Simulation summary

rhombohedral BaZr(BO3)2 (space group R-3c, rhombohedral) was studied in r2SCAN, where its rms displacement of O along c at 298 K equals 0.127 angstrom and its root-mean-square displacement of oxygen perpendicular to the c axis at 298 K equals 0.105 angstrom. trigonal AlSiAsSe (space group P3m1, trigonal) was studied in r2SCAN+rVV10, where its first moment of the normalized aluminum partial phonon density of states equals 307 cm⁻¹, its first moment of the normalized silicon partial phonon density of states equals 328 cm⁻¹, its first moment of the normalized arsenic partial phonon density of states equals 164 cm⁻¹ and its first moment of the normalized selenium partial phonon density of states equals 150 cm⁻¹. Within r2SCAN, hexagonal Er3BeCrS7 (space group P63, hexagonal) (at 300 K) is found to have a frequency at 50% cumulative lattice thermal conductivity of 38 cm⁻¹ and a frequency at 90% cumulative lattice thermal conductivity of 167 cm⁻¹. Holes in AgAlGeO4 (space group I-4) was studied in r2SCAN with spin–orbit coupling, where its maximum S²σ/τ at 300 K equals 21 ×10¹⁰ W/(m K² s), its maximum S²σ/τ at 600 K equals 24 ×10¹⁰ W/(m K² s) and its maximum S²σ/τ at 900 K equals 21 ×10¹⁰ W/(m K² s). rhombohedral ScAsO3 (space group R3m, rhombohedral) was studied in r2SCAN, where its vibrational free energy at 50 K equals 67 meV per atom, its vibrational free energy at 100 K equals 65 meV per atom, its vibrational free energy at 200 K equals 56 meV per atom, its vibrational free energy at 298 K equals 39 meV per atom, its vibrational free energy at 600 K equals -49 meV per atom and its vibrational free energy at 1000 K equals -220 meV per atom. trigonal YInTeO6 (space group P-31c, trigonal) was studied in r2SCAN, where its frequency of the most intense IR-active phonon equals 497 cm⁻¹, its band strength A of the most intense IR absorption equals 1701 km/mol, its total intensity of the IR-active modes equals 6731 km/mol and its highest polar longitudinal optical phonon frequency equals 726 cm⁻¹. Within r2SCAN+rVV10, orthorhombic BaAg2Se2 (space group Pnma, orthorhombic) is found to have an average on-site force constant of Ag of 55 N/m, an average on-site force constant of Ba of 53 N/m and an average on-site force constant of Se of 86 N/m. P-type transport in tetragonal YBi2O4F (space group P4/mmm, tetragonal) was studied in HSE06 with spin–orbit coupling, where its thermopower at 300 K for a doping level of 1e+18 cm⁻³ equals 662 μV/K, its thermopower at 300 K for a doping level of 1e+19 cm⁻³ equals 464 μV/K, its thermopower at 300 K for a doping level of 1e+20 cm⁻³ equals 270 μV/K and its thermopower at 300 K for a doping level of 1e+21 cm⁻³ equals 98 μV/K. hexagonal LiSrP (space group P63/mmc, hexagonal) was studied in HSE06, where its electronic dielectric constant equals 6.86, its refractive index equals 2.62, its birefringence Δn equals 0.232, its sub-gap reflectivity R equals 0.200 and its electronic contribution to the polarizability equals 10.5 Å³ per formula unit. Within r2SCAN with spin–orbit coupling, electron transport in rhombohedral Ba4ZrO6 (space group R-3c, rhombohedral) (remark: The electrons are so heavy that they may hop rather than move in bands, which the calculation assumes) is found to have a thermopower at 600 K for a doping level of 1e+18 cm⁻³ of -792 μV/K, a thermopower at 600 K for a doping level of 1e+19 cm⁻³ of -594 μV/K, a thermopower at 600 K for a doping level of 1e+20 cm⁻³ of -395 μV/K and a thermopower at 600 K for a doping level of 1e+21 cm⁻³ of -192 μV/K. cubic Pd3Ga7 (space group Im-3m, cubic) was studied in HSE06 with spin–orbit coupling, where its intrinsic σ/τ at 300 K equals 600 ×10¹⁸ per Ω m s, its intrinsic σ/τ at 600 K equals 600 ×10¹⁸ per Ω m s and its intrinsic σ/τ at 900 K equals 600 ×10¹⁸ per Ω m s. orthorhombic PbO (at 300 K) was studied in r2SCAN+rVV10, where its κ_L along a equals 1.4 W m-1 K-1, its b-direction phonon thermal conductivity k_ph equals 3.4 W m-1 K-1 and its lattice thermal conductivity along the c axis equals 6.9 W m-1 K-1. Experiment gives PbO (phase not stated) a thermal conductivity of 2.77 W/(m K) (ceramic, 311 K, not fully dense, bulk density 7.98 g/cm3, high vacuum apparatus) and a thermal conductivity of 2.77 W/(m K) (ceramic, 311 K, bulk density 7.98 g/cm3, not fully dense). Within r2SCAN, BiScO3 (space group Pnma) is found to have a vibrational free energy at 50 K of 53 meV per atom, a vibrational free energy at 100 K of 51 meV per atom, a vibrational free energy at 200 K of 39 meV per atom, a vibrational free energy at 298 K of 18 meV per atom, a vibrational free energy at 600 K of -84 meV per atom and a vibrational free energy at 1000 K of -276 meV per atom. Within HSE06 with spin–orbit coupling, holes in K2CN2 (space group C2/m) is found to have a thermopower at 900 K for a doping level of 1e+18 cm⁻³ of 861 μV/K, a thermopower at 900 K for a doping level of 1e+19 cm⁻³ of 662 μV/K, a thermopower at 900 K for a doping level of 1e+20 cm⁻³ of 464 μV/K and a thermopower at 900 K for a doping level of 1e+21 cm⁻³ of 267 μV/K. AlSnO(BO3) (space group Pnma) was studied in r2SCAN, where its vibrational free energy at 50 K equals 95 meV per atom, its vibrational free energy at 100 K equals 94 meV per atom, its vibrational free energy at 200 K equals 87 meV per atom, its vibrational free energy at 298 K equals 75 meV per atom, its vibrational free energy at 600 K equals 7 meV per atom and its vibrational free energy at 1000 K equals -135 meV per atom. Within r2SCAN, tetragonal YAu2Si2 (space group I4/mmm, tetragonal) is found to have a frequency of the highest phonon mode of 481 cm⁻¹, an average phonon frequency ⟨ω⟩ of 168 cm⁻¹, a Debye temp. (from avg. phonon frequency) of 323 K, a widest gap in the phonon density of states of 137 cm⁻¹, a zero-point energy of 31.3 meV per atom and a heat capacity per unit mass at constant volume and 298 K of 0.214 kJ/(kg K). fergusonite TbNbO4 (at 600 K) was studied in r2SCAN, where its frequency at 50% cumulative lattice thermal conductivity equals 73 cm⁻¹ and its frequency at 90% cumulative lattice thermal conductivity equals 385 cm⁻¹. tetragonal FePd8 (space group I4/mmm, tetragonal) was studied in PBEsol, where its electronic mean free path λ at T = 300 K weighted by contribution to the current equals 26 nm and its net majority-spin polarisation of the electric current equals 64 %. trigonal WMo3Se2S6 (space group P3m1, trigonal) was studied in r2SCAN, where its refractive index for light polarized perpendicular to the c axis equals 3.845 and its refractive index for polarisation parallel to the c-axis equals 2.437. Electron transport in tetragonal ErBi2O4Cl (space group P4/mmm, tetragonal) was studied in HSE06, where its maximum S²σ/τ at 300 K equals 2.3 ×10¹⁰ W/(m K² s), its maximum S²σ/τ at 600 K equals 6.4 ×10¹⁰ W/(m K² s) and its maximum S²σ/τ at 900 K equals 12 ×10¹⁰ W/(m K² s). Within r2SCAN+rVV10, orthorhombic Ga2Se3 (space group Imm2) is found to have a nearest-neighbour Ga–Se distance of 2.33 angstrom. monoclinic Rb2MnP2S6 (space group P21/c, monoclinic) (at 300 K) was studied in r2SCAN+rVV10, where its median velocity of phonons carrying heat along the worst-conducting direction equals 1.2 km/s and its median lifetime of heat-carrying phonons along the direction of lowest thermal conductivity equals 6.3 ps. Within r2SCAN, monoclinic KLiZnO2 (space group C2/m, monoclinic) is found to have a K RMS displacement per axis at 0 K of 0.060 angstrom, a Li RMS displacement per axis at 0 K of 0.077 angstrom, a Zn RMS displacement per axis at 0 K of 0.042 angstrom and an O RMS displacement per axis at 0 K of 0.060 angstrom. Within r2SCAN, monoclinic Ba2MgO3 (space group C2/c, monoclinic) (at 300 K) is found to have a median free path of the heat carriers of 26 nm, a median v_g of heat-carrying phonons of 2.5 km/s and a median relaxation time τ of the heat carriers of 7.9 ps. BaLaAgTe2Se (space group Cmcm) (at 300 K) was studied in r2SCAN+rVV10, where its frequency at 50% cumulative lattice thermal conductivity equals 33 cm⁻¹ and its frequency at 90% cumulative lattice thermal conductivity equals 81 cm⁻¹. Within HSE06, electron transport in rhombohedral NdOF (space group R-3m, rhombohedral) is found to have a thermopower at 900 K for a doping level of 1e+18 cm⁻³ of -739 μV/K, a thermopower at 900 K for a doping level of 1e+19 cm⁻³ of -541 μV/K, a thermopower at 900 K for a doping level of 1e+20 cm⁻³ of -342 μV/K and a thermopower at 900 K for a doping level of 1e+21 cm⁻³ of -146 μV/K. hexagonal SrGaAsO (space group P63mc, hexagonal) (at 600 K) was studied in r2SCAN, where its median v_g (heat carriers, highest-κ direction) equals 1.7 km/s and its median relaxation time τ of the heat carriers in the direction of maximum thermal conductivity equals 5.5 ps. Within r2SCAN+rVV10, orthorhombic SbAsTe3 (space group Pnma, orthorhombic) is found to have a first moment of the normalized antimony partial phonon density of states of 95 cm⁻¹, a first moment of the normalized arsenic partial phonon density of states of 120 cm⁻¹ and a first moment of the normalized tellurium partial phonon density of states of 94 cm⁻¹. tetragonal Hf2Nb2Zn (space group I4/mmm, tetragonal) was studied in PBEsol with spin–orbit coupling, where its ω_p (E ∥ a) equals 5.8 eV and its ħω_p,c equals 3.2 eV. Within r2SCAN, orthorhombic SrMg2Pt (space group Cmcm, orthorhombic) is found to have a T_c (μ* = 0.10) of 0.32 K and a T_c (μ* = 0.16) of 0.00 K. Within HSE06 with spin–orbit coupling, electron transport in rhombohedral SrGa2P2 (space group R-3m, rhombohedral) is found to have a thermopower at 600 K for a doping level of 1e+18 cm⁻³ of -574 μV/K, a thermopower at 600 K for a doping level of 1e+19 cm⁻³ of -414 μV/K, a thermopower at 600 K for a doping level of 1e+20 cm⁻³ of -223 μV/K and a thermopower at 600 K for a doping level of 1e+21 cm⁻³ of -75 μV/K. Within r2SCAN with spin–orbit coupling, orthorhombic CuMg14AlO16 (space group Pmmm, orthorhombic) (remark: The undoped crystal's own electrons and holes change the coefficient by 10 μV/K or more up to 10¹⁸ per cm³ at 900 K, and the second set's often at heavier doping and lower temperature too. Those values hang on the gap, and on giving electrons and holes the same relaxation time. r2SCAN usually makes a gap too narrow. HSE06 gives these bands a gap of 2.64 eV) is found to have a Seebeck coefficient S (undoped, DOS scattering, 900 K) of -678 μV/K.